According to r2SCAN+rVV10, InMe3 adsorbed on Si(111), with one H on each top Si atom (adsorbed without dissociation, 0.87/nm²) (remark: not checked against measurements) has a binding energy to the surface (negative if bound) of -0.40 eV.
According to vdW-DF2, InMe3 adsorbed on bare Ni(111) (adsorbed without dissociation, 1.20/nm²) (remark: the same calculation in r2SCAN+rVV10 missed its lab check; at best metastable, as a reacted form is lower in r2SCAN+rVV10) has a binding energy to the surface (negative if bound) of -0.64 eV.
According to HSE06-D3//r2SCAN+rVV10, AlCl3 adsorbed on 4H-SiC(0001) with monolayer OH termination of the top Si atoms (adsorbed without dissociation, 1.02/nm²) (remark: not checked against measurements; an idealized termination; counts from the monomer, though the vapour can be largely dimers) has a binding energy to the surface (negative if bound) of -1.84 eV.
According to r2SCAN+rVV10//rev-vdW-DF2, SiF3I(ads) on TiSi2(021) (C49 structure, Si termination, a < c < b) (remark: the same calculation in rev-vdW-DF2 missed its lab check) has a ΔE_ads (negative for stable adsorption) of -0.33 eV and a ΔE_form (ref. HF(g), SiH4(g), HI(g), H2(g)) of -5.07 eV.
At the rev-vdW-DF2 level, MoOI2 adsorbed on Si-terminated Mo3Si(110) (remark: this method missed its lab check) shows a ΔE_ads (negative for stable adsorption) of -4.75 eV and a formation energy relative to Mo(s), HI(g), H2O(g) and H2(g) of -3.80 eV.
According to rev-vdW-DF2//r2SCAN+rVV10, WF6 on clean monoclinic ZrO2(-111) (adsorbed without dissociation, 0.75/nm²) (remark: not checked against measurements; at best metastable, as a reacted form is lower in r2SCAN+rVV10) has a binding energy to the surface (negative if bound) of -2.03 eV.
At the RPBE-D3//r2SCAN+rVV10 level, TiCl4 adsorbed on amorphous Ta2O5 with 4.7 OH per nm² (coverage 0.79 per nm², intact) (remark: not checked against measurements; distant slab atoms move, so it may depend on the cell's size; one small patch, and a learned potential made the glass; the surface is metastable, as it has a lower form) shows a binding energy to the surface (negative if bound) of -0.99 eV.
According to RPBE//rev-vdW-DF2, chd adsorbed on Al-terminated RuAl(100) (chd: 1,3-cyclohexadiene) (remark: the same calculation in rev-vdW-DF2 missed its lab check) has a ΔE_ads (negative for stable adsorption) of -0.72 eV and an E_form using CH4 gas and H2 gas as references of 6.54 eV.
At the vdW-DF2 level, the MeOH adsorbate on a clean NiAl(110) surface (adsorbed without dissociation, 1.08/nm²) (remark: the same calculation in r2SCAN+rVV10 missed its lab check) shows a binding energy to the surface (negative if bound) of -0.54 eV.
At the r2SCAN+rVV10 level, Hf(NMe2)4 adsorbed on fluorinated bixbyite In2O3(111), with 3.4 bridging F per nm² (adsorbed without dissociation, 0.56/nm²) (remark: not checked against measurements; a bond of the surface opens) shows a binding energy to the surface (negative if bound) of -3.16 eV.
At the rev-vdW-DF2//r2SCAN+rVV10 level, SiMe3F adsorbed on Si0.5Ge0.5(100)-(2×1), with one H on each dimer atom (coverage 0.82 per nm², intact) (remark: not checked against measurements; one random arrangement of the alloy) shows a binding energy to the surface (negative if bound) of -0.33 eV.
At the RPBE//rev-vdW-DF2 level, HN(CH3)2 adsorbed on the (110) facet of tetragonal-phase MoSi2 terminated by molybdenum and silicon (remark: the same calculation in rev-vdW-DF2 missed its lab check) shows a ΔE_ads (negative for stable adsorption) of -0.50 eV and a reaction energy to form it from the gases CH4, NH3 and H2 of 1.69 eV.
According to rev-vdW-DF2//r2SCAN+rVV10, CHF3 on the (101) face of low-cristobalite SiO2 bearing 4.9 single silanol groups per nm² (adsorbed without dissociation, 0.61/nm²) (remark: the same calculation in r2SCAN+rVV10 missed its lab check) has a binding energy to the surface (negative if bound) of -0.25 eV.
At the HSE06-D3//r2SCAN+rVV10 level, Ti(NMe2)4 adsorbed on a free monolayer of h-BN (adsorbed without dissociation, 0.74/nm²) (remark: not checked against measurements) shows a binding energy to the surface (negative if bound) of -0.68 eV.
At the rev-vdW-DF2 level, HfCp2Me2 adsorbed on TiN(111), with a full layer of NH in the places of the next N (adsorbed without dissociation, 1.08/nm²) (remark: not checked against measurements; an idealized termination) shows a binding energy to the surface (negative if bound) of -0.67 eV.
At the optB88-vdW//rev-vdW-DF2 level, AlH(CH3)Cl adsorbed on Al-terminated γ-TiAl(110) (remark: the same calculation in rev-vdW-DF2 missed its lab check) shows a ΔE_ads (negative for stable adsorption) of -1.77 eV and a formation energy relative to Al(s), CH4(g), HCl(g) and H2(g) of -2.00 eV.
According to RPBE-D3//r2SCAN+rVV10, InCl3 on fluorinated α-Al2O3(0001) with 15.3 bridging F/nm² (adsorbed without dissociation, 0.73/nm²) (remark: not checked against measurements; counts from the monomer, though the vapour can be largely dimers) has a binding energy to the surface (negative if bound) of -0.40 eV.
According to rev-vdW-DF2//r2SCAN+rVV10, Hf(NEtMe)4 adsorbed on fluorinated wurtzite ZnO(10-10), with 11.9 F per nm² (adsorbed without dissociation, 0.50/nm²) (remark: not checked against measurements; the surface is metastable, as it has a lower form; a bond of the surface opens) has a binding energy to the surface (negative if bound) of -2.45 eV.
At the rev-vdW-DF2 level, ZnEt2 adsorbed on Mo(110), with half a layer of O in threefold hollows (2×1) (adsorbed without dissociation, 0.89/nm²) (remark: not checked against measurements; at best metastable, as a reacted form is lower in r2SCAN+rVV10) shows a binding energy to the surface (negative if bound) of -1.01 eV.
At the RPBE//rev-vdW-DF2 level, C2H2 on the Co/Si-terminated (100) surface of CoSi (remark: the same calculation in rev-vdW-DF2 missed its lab check) shows a ΔE_ads (negative for stable adsorption) of -1.34 eV and an E_form using CH4 gas and H2 gas as references of 3.20 eV.
According to rev-vdW-DF2//r2SCAN+rVV10, (3-dimethylaminopropyl)dimethylindium adsorbed on bare β-Ga2O3(010) (coverage 0.73 per nm², intact) (remark: not checked against measurements; partly dissociated, with a bond stretched by over 18%; the surface is metastable, as it has a lower form; at best metastable, as a reacted form is lower in r2SCAN+rVV10) has a binding energy to the surface (negative if bound) of -2.77 eV.
At the RPBE-D3//r2SCAN+rVV10 level, AlHMe2 adsorbed on hydroxylated anatase TiO2(001), with 4.7 terminal OH per nm² (adsorbed without dissociation, 0.78/nm²) (remark: not checked against measurements; the real surface's reconstruction is left out; counts from the monomer, though the vapour can be largely dimers; at best metastable, as a reacted form is lower in r2SCAN+rVV10) shows a binding energy to the surface (negative if bound) of -1.36 eV.
According to r2SCAN+rVV10//rev-vdW-DF2, CH3CH(CH3)CH3 on the Al/Co-terminated (110) surface of CoAl (remark: the same calculation in rev-vdW-DF2 missed its lab check; the slab's lower magnetic state isn't used) has a ΔE_ads (negative for stable adsorption) of -0.54 eV and an E_form using CH4 gas and H2 gas as references of 1.61 eV.
At the r2SCAN+rVV10//rev-vdW-DF2 level, SiF4 adsorbed on Si-terminated tetragonal WSi2(112) (remark: the same calculation in rev-vdW-DF2 missed its lab check) shows a ΔE_ads (negative for stable adsorption) of -0.26 eV and a reaction energy to form it from the gases HF, SiH4 and H2 of -5.80 eV.